4H-SiC (P63mc, No. 186), interstitial N atom next to S replacing C, 4H polytype, charge 0, spin 1/2, on the hexagonal site of C, about C1 symmetry, nucleus: Si with 3 C at 1.84 to 1.88 Å, 1 S at 2.14 Å and 1 Si at 2.63 Å, with the most spin
functional: r2SCAN on HSE06 geometries
remark: this charge is never the stable one; the isotropic part lacks core polarization
isotropic part of the ²⁹Si hyperfine tensor: -113 MHz
anisotropic ²⁹Si hyperfine constant b (A∥ = a + 2b): -29.4 MHz